Simulation summary

Q: What does r²SCAN+U give for Cu2NpO8Ru in #65?
A: The occupation n_3d per Cu atom is 9.1, the occupied Cu 3d band center relative to the valence band maximum is -3.84 eV, the occupation n_6d per Np atom is 1.5, the occupied Np 6d band center relative to the valence band maximum is -4.35 eV, the occupation n_5f per Np atom is 3.7 and the occupied Np 5f band center relative to the valence band maximum is -1.78 eV.

Q: What does r²SCAN+rVV10 give for C10H10O5Pb in #2?
A: The occupation n_2p per C atom is 2.6, the occupied C 2p band center relative to the valence band maximum is -4.80 eV, the occupation n_2p per O atom is 4.7 and the occupied O 2p band center relative to the valence band maximum is -3.44 eV.